We ran r2SCAN and HSE06 on AlCdGd<sub>3</sub>S<sub>7</sub> [P6<sub>3</sub>] and found that its single-crystal elastic constant C11 is 101 GPa, its single-crystal elastic constant C12 is 32.5 GPa, its single-crystal elastic constant C13 is 42.9 GPa, its single-crystal elastic constant C33 is 94.2 GPa and its single-crystal elastic constant C44 is 38.0 GPa.